Computed values

Formula; Case; Theory; Remark; log10 of the relative uptake rate on W(110) versus Si₃N₄ at 150 °C; log10 of the relative uptake rate on W(110) versus Si₃N₄ at 250 °C; log10 of the relative uptake rate on W(110) versus Si₃N₄ at 350 °C
bare W(110) versus amorphous Si₃N₄ with 4.3 NH₂ and 4.3 NH per nm²; "initial uptake of trichloro(cyclopentadienyl)hafnium after the inhibitor acetylacetone (enol) (100 Pa; a layer with a one-molecule gap in each cell wherever it stays), precursor pressure at the surface 10 Pa"; transition-state theory on r2SCAN+rVV10 (no better than guessing on published processes); "this method missed its lab check on sticking probabilities; first steps on ideal surfaces, not a film's selectivity; one patch of a glass that a learned potential made; the slab has a lower form; this approach missed its lab check on selectivity; uptake on W(110) may be too high"; 0.8; 1.7; 2.5